Simulation summary

When a hydrogen interstitial paired with a germanium substitutional (H_{i}–Ge_{Si}) in diamond cubic Si (Fd-3m, No. 227) (charge 0, spin 1/2, about C3v symmetry, nucleus: Si with 4 Si at 2.35 to 2.36 Å, 5.75 Å from the atom with the most spin, mean of 3 alike) is calculated with PBEsol on HSE06 geometries (remark: this charge is never the stable one; probably depends on the cell's size), the local spin population from Voronoi analysis is 0.004 electrons.